Compound	Case	Theory	Remark	Effective d33,f of a film clamped by its substrate, along c [pm/V]
wurtzite-structure ZnS with 16.7% of its cation sites occupied by Ca	stress-free, one quasi-random Zn40Ca8S48 cell, single domain	HSE06	not checked against measurements; functionals disagree widely	6.68